First-principles data

formula & space group & case & method & energy gap E$_g$ from HSE06 with a mixing parameter of 15% [eV] \\
\hline
AgBiSn$_3$Te$_5$ & R3m & share: 15 & HSE06 with 15% exact exchange & 0.32 \\